Computed values

At the PBE level, a (110) film of PbSe (about 15 Å thick, with Sn for the outermost Pb) shows an ionization energy of 4.45 eV. According to RPBE, a free-standing 2D crystal of WMo₂S₆ has an ionization energy of 5.74 eV.